DFT results

| compound | symmetry | case | method | remark | result |
|---|---|---|---|---|---|
| InGaZnO4 | P2/m | Hf on In's site next to Li on Zn's site, Ga and Zn ordered in rows, charge +1, spin 1/2, on the In site with 6 O at a mean 2.19 Å, about C1 symmetry | DD-PBE0 on HSE06 geometries | - | total spin population on the Ga atoms -0.02 electrons; total spin population on the Hf atoms 0.00 electrons; total spin population on the In atoms 0.00 electrons; total spin population on the Li atoms 0.00 electrons; total spin population on the O atoms 1.02 electrons; total spin population on the Zn atoms 0.01 electrons |
| beta-gallium(III) oxide | - | N_O-Ga_i complex, +1 charge state, spin-1/2, at the O site with 3 Ga neighbors at an average distance of 1.87 Å, near-Cs symmetry | HSE06 | this charge is never the stable one | total spin population on the Ga atoms 0.51 electrons; total spin population on the N atoms 0.00 electrons; total spin population on the O atoms 0.49 electrons |
| quartz (silica) | P3221, trigonal | Ga_Si-Sn_Si complex, charge state 0, total spin 1/2, approximate point group C1 | PBEsol on HSE06 geometries | - | total spin population on the Ga atoms -0.01 electrons; total spin population on the O atoms 1.02 electrons; total spin population on the Si atoms 0.00 electrons; total spin population on the Sn atoms -0.01 electrons |
| wurtzite GaN | P63mc | Zn on Ga's site next to a vacancy of Ga, charge -1, spin 3/2, about C1 symmetry | r²SCAN on HSE06 geometries | - | total spin population on the Ga atoms -0.05 electrons; total spin population on the N atoms 3.03 electrons; total spin population on the Zn atoms 0.01 electrons |
| zinc-blende gallium phosphide | F-43m, cubic | Si_Ga-Te_P complex, q = +1, S = 1/2, approximately C_3v symmetry | HSE06 | this charge is never the stable one | total spin population on the Ga atoms 0.28 electrons; total spin population on the P atoms 0.27 electrons; total spin population on the Si atoms 0.41 electrons; total spin population on the Te atoms 0.04 electrons |